{"compound": "CsPbTlCl6", "space_group": "P312", "system": "+1% (11-20) biaxial strain", "method": "mBEEF", "ΔE vs. the undeformed cell [meV per atom]": 0.103, "average in-plane stress (tensile positive) [GPa]": 0.100}
{"compound": "Mg2PbSiSb4", "space_group": "I-4", "method": "PET-MAD-S 1.6+D3(BJ) (machine-learned potential)", "mean atomic volume [Å³ per atom]": 33}